DFT-PBE run on K2SnBr6 (#128) (remark: doubtful) finished: hole effective mass (harmonic mean over directions) = 1.397 m_0
PW91 run on SrHCl (#194) (remark: doubtful) finished: hole effective mass (harmonic mean over directions) = 0.784 m_0
DFT-PBEsol run on Ba4Ti2PtO10 (Cmce) (remark: doubtful) finished: hole effective mass (harmonic mean over directions) = 2.306 m_0
DFT-PBE run on Ge3Si3N8 (#174), (0001) plane strained biaxially by -0.75% (remark: doubtful) finished: hole effective mass (harmonic mean over directions) = 7.888 m_0